Simulation summary

formula & space group & theory & volume [Å³ per atom] \\
\hline
orthorhombic Ti3WSi4 & Pmmm & DFT (PBE) & 14.7 \\